Calculated properties

Crystal; System; Theory; Remark; Stable charge state q for any EF in the a-InGaZnO₄ gap [e]
an O vacancy near the interface of amorphous Al2O3 on amorphous InGaZnO4; 5.1 Å into the amorphous Al2O3 from interface 1, at a site bonded to 4 Al; HISS; "one site in one model; shallow levels aren't counted; a nearby site is lower; a lower state of another sort isn't counted; a lower structure may be missing"; 2
tin on the gallium site with added hydrogen near the interface of a-SiO₂ on a-InGaZnO₄; 0.2 Å deep in a-InGaZnO₄, measured from interface 1; HISS; "one site in one model; shallow levels aren't counted"; 2
Hf_Ga near the a-HfO₂/a-InGaZnO₄ interface; 2.9 Å deep in a-InGaZnO₄, measured from interface 1; TASK; "one site in one model; shallow levels aren't counted"; 1